Calculated properties

| crystal | symmetry | functional | mean atomic volume [A^3/atom] |
|---|---|---|---|
| monoclinic PdNiGe2 | P21/m, monoclinic | MACE-MPA-0 (machine-learned potential) | 15.1 |
| YFePdSi2 | I-4m2 | SevenNet-l3i5 (machine-learned potential) | 16.0 |